[CCSD(T)//ωB97X-D3(BJ)] gas-phase dissociative electron attachment e⁻ + SnMeI3 → SnMeI2⁻ + I (remark: not checked against measurements): thermodynamic threshold energy at 0 K = -0.74 eV
[PBE0-D3(BJ)//ωB97X-D3(BJ)] ionizing collision of an electron with a free RhOI2 molecule producing RhOI + I⁺ + 2e (remark: not checked against measurements; includes a large, rough spin-orbit shift): thermodynamic threshold energy at 0 K = 12.37 eV
[r2SCAN-D4//ωB97X-D3(BJ)] gas-phase dissociative ionization e⁻ + Hf(vinyl)(OMe)3 → Hf(OMe)3 + C2H3⁺ + 2 e⁻ (remark: not checked against measurements): thermodynamic threshold energy at 0 K = 12.23 eV
[CCSD(T)//ωB97X-D3(BJ)] electron-impact dissociative attachment of BFI gas forming BF and I⁻ (remark: not checked against measurements): thermodynamic threshold energy at 0 K = -1.84 eV
[B2GP-PLYP-D3(BJ)//ωB97X-D3(BJ)] ionizing electron–LaCl3(OH2) collision producing LaCl3 + H2O⁺ + 2e in the gas phase (remark: not checked against measurements): thermodynamic threshold energy at 0 K = 13.51 eV
[ωB97M-V//ωB97X-D3(BJ)] gas-phase dissociative ionization e⁻ + Si(O)Me → SiO + CH3⁺ + 2 e⁻ (remark: not checked against measurements): thermodynamic threshold energy at 0 K = 10.59 eV
[PBE0-D3(BJ)//ωB97X-D3(BJ)] electron-impact dissociative attachment of GaCl2(PH3) gas forming GaCl(PH3) and Cl⁻ (remark: not checked against measurements): thermodynamic threshold energy at 0 K = -1.09 eV
[r2SCAN-D4//ωB97X-D3(BJ)] ionizing electron–SiCl3(NCO) collision producing SiCl3 + NCO⁺ + 2e in the gas phase (remark: not checked against measurements): thermodynamic threshold energy at 0 K = 16.57 eV
[PBE0-D3(BJ)//ωB97X-D3(BJ)] gas-phase dissociative electron attachment e⁻ + TaCl4(NMe2) → TaCl3(NMe2)⁻ + Cl (remark: not checked against measurements; a ground state's spin is unsure): thermodynamic threshold energy at 0 K = 2.78 eV
[B2GP-PLYP-D3(BJ)//ωB97X-D3(BJ)] the gas-phase dissociative electron attachment e⁻ + SiMe2Br → SiMe2 + Br⁻ (remark: not checked against measurements): thermodynamic threshold energy at 0 K = -0.09 eV
[ωB97M-V//ωB97X-D3(BJ)] electron-impact dissociative attachment of ZnHBr gas forming ZnBr and H⁻ (remark: not checked against measurements): thermodynamic threshold energy at 0 K = 2.60 eV
[ωB97M-V//ωB97X-D3(BJ)] the gas-phase dissociative ionization e⁻ + SnH(NH2)3 → SnH(NH2)2⁺ + NH2 + 2 e⁻ (remark: not checked against measurements): thermodynamic threshold energy at 0 K = 9.77 eV
[PBE0-D3(BJ)//ωB97X-D3(BJ)] gas-phase dissociative electron attachment e⁻ + Si(OH)(OEt)2 → Si(OH)(OEt) + OEt⁻ (remark: not checked against measurements): thermodynamic threshold energy at 0 K = 1.30 eV
[B2GP-PLYP-D3(BJ)//ωB97X-D3(BJ)] the gas-phase dissociative electron attachment e⁻ + NCl2Br → NClBr + Cl⁻ (remark: not checked against measurements): thermodynamic threshold energy at 0 K = -2.05 eV
[CCSD(T)//ωB97X-D3(BJ)] ionizing collision of an electron with a free GeF2(OH)2 molecule producing GeF(OH)2 + F⁺ + 2e (remark: not checked against measurements): thermodynamic threshold energy at 0 K = 22.88 eV
[PBE0-D3(BJ)//ωB97X-D3(BJ)] ionizing collision of an electron with a free VO2(OH) molecule producing VO(OH) + O⁺ + 2e (remark: not checked against measurements): thermodynamic threshold energy at 0 K = 19.18 eV
[ωB97M-V//ωB97X-D3(BJ)] reaction BF3(NH3)(g) + e⁻ → BF2(NH3)⁺(g) + F(g) + 2e⁻ (remark: not checked against measurements; a structure keeps a stray imaginary mode): thermodynamic threshold energy at 0 K = 12.66 eV
[r2SCAN-D4//ωB97X-D3(BJ)] ion-pair dissociation of gaseous Pt(PF3) into Pt⁺ and PF3⁻ by electron impact (remark: not checked against measurements; includes a large, rough spin-orbit shift): thermodynamic threshold energy at 0 K = 12.59 eV
[CCSD(T)//ωB97X-D3(BJ)] dissociative electron capture by gaseous CoF3 to give CoF2⁻ and atomic fluorine (remark: not checked against measurements; spin-contaminated): thermodynamic threshold energy at 0 K = 1.23 eV
[PBE0-D3(BJ)//ωB97X-D3(BJ)] ionizing collision of an electron with a free MoH2Cl3 molecule producing MoHCl3 + H⁺ + 2e (remark: not checked against measurements): thermodynamic threshold energy at 0 K = 15.47 eV
[ωB97M-V//ωB97X-D3(BJ)] gas-phase dissociative electron attachment e⁻ + GaMe(SMe) → Ga(SMe) + CH3⁻ (remark: not checked against measurements): thermodynamic threshold energy at 0 K = 1.10 eV
[CCSD(T)//ωB97X-D3(BJ)] Br⁻ + AlClBr⁺ ion-pair channel of gas-phase AlClBr2 under electron impact (remark: not checked against measurements): thermodynamic threshold energy at 0 K = 8.64 eV
[B2GP-PLYP-D3(BJ)//ωB97X-D3(BJ)] gas-phase dissociative ionization e⁻ + Si(SiMe3)Cl3 → Si(SiMe3)Cl2 + Cl⁺ + 2 e⁻ (remark: not checked against measurements): thermodynamic threshold energy at 0 K = 17.44 eV
[B2GP-PLYP-D3(BJ)//ωB97X-D3(BJ)] the gas-phase dissociative electron attachment e⁻ + ZnH(SMe) → Zn(SMe)⁻ + H (remark: not checked against measurements): thermodynamic threshold energy at 0 K = 1.58 eV